Computed values

We ran r²SCAN+rVV10 on tricarbonyl(2,3-dimethylbutadiene)ruthenium adsorbed on a full inhibitor layer of 3-hexyne (bound by hexyne → C6H9* + ½ H2; 2.7 per nm²), less one molecule per cell, on clean copper (111) surface (cell footprint 1.48 nm²) and found that its minimum H(molecule)–Cu(surface) distance is 2.69 Å, its precursor Ru height relative to the top of the undisturbed layer (highest heavy atom) is 1.5 Å and its net Bader charge on the adsorbed molecule is -0.05 e.